| Compound | System | Method | Remark | Principal ⁷⁵As hyperfine value (smallest in size) [MHz] | Principal ⁷⁵As hyperfine value (middle in size) [MHz] | Principal ⁷⁵As hyperfine value (largest in size) [MHz] |
|---|---|---|---|---|---|---|
| ZB GaAs | Ga antisite on the As site paired with a Ga antisite on the As site, charge -1, spin 1/2, about C1 symmetry, nucleus: As with 4 Ga at 2.45 to 2.49 Å, 4.14 Å from the atom with the most spin | DFT-HSE06 | sensitive to the k-mesh; the isotropic part lacks core polarization; in a test radical the isotropic part was over 25% off the all-electron value | 13.9 | 15.0 | 64.3 |